Computed values

Crystal, System, Theory, Remark, Result
HF-modified (5.2 nm⁻²) reconstructed a-InGaZnO4 surface with OH, "recoil ejection of ZnF from the surface, collective outward-normal kick to ZnF including bridging ligands, 3 Zn-O, 1 Zn-F and 1 F-Zn surface bonds, Zn 3.80 Å below the highest atom, 1.16 nm² cell, 0 K", r2SCAN meta-GGA, a learned potential made the glass, "mean zinc-oxygen bond length to the surface before the kick 2.00 angstrom; interatomic distance in the Zn–F bond to the surface before momentum transfer 2.12 angstrom; interatomic distance in the F–Zn bond to the surface before momentum transfer 2.01 angstrom; r(Zn–F) within the group, before the kick 2.05 angstrom; net Bader charge on the group before the kick 0.57 e; atoms-in-molecules (AIM) charge on the kicked Zn before the impulse 1.35 e"
"(10-10) facet of wurtzite-structure ZnO, bare before replacement of O by 2 Cl at 1.5 nm⁻²", "recoil ejection of Zn from the surface, outward kick perpendicular to the surface on the Zn atom (2 Zn-O plus 2 Zn-Cl surface bonds, 2.85 Å below the top atom), 1.34 nm² supercell at 0 K", r2SCAN meta-GGA, -, mean zinc-oxygen bond length to the surface before the kick 1.94 angstrom; mean zinc-chlorine bond length to the surface before the kick 2.31 angstrom; atoms-in-molecules (AIM) charge on the kicked Zn before the impulse 1.21 e; mean partial charge from Bader analysis on the chlorine attached to it before momentum transfer -0.61 e; mean partial charge from Bader analysis on the oxygen attached to it before momentum transfer -1.27 e